We ran SevenNet-l3i5 (machine-learned potential) on In2GaAlN4 (P3m1) and found that its average volume per atom is 13.6 Å^3/atom.
We ran PET-OMAD-S (machine-learned potential) on ScInN2 (Pna21) and found that its bulk modulus is 137 GPa.